Simulation summary

Calculations on substitutional nitrogen on the oxygen site neighboring substitutional silver on the zinc site (N_O–Ag_Zn) in B4 ZnO (charge state +2, S = 1, approximately Cs symmetry) with r2SCAN on HSE06 geometries yield a total spin population on the Ag atoms of 0.16 electrons, a total spin population on the N atoms of 1.06 electrons, a total spin population on the O atoms of 0.63 electrons and a total spin population on the Zn atoms of 0.15 electrons.